[PBEsol] C diffusion along the Σ5 (001) twist grain boundary in fcc Rh (remark: the same calculation in r2SCAN missed its lab check; may depend on the cell's width): migration barrier of the interstitial C (along [-130]) = 1.15 eV